Simulation summary

At the LDA level, Hf2WSn3 in R-3m shows a formation energy from the elements of 0.2 eV atom⁻¹.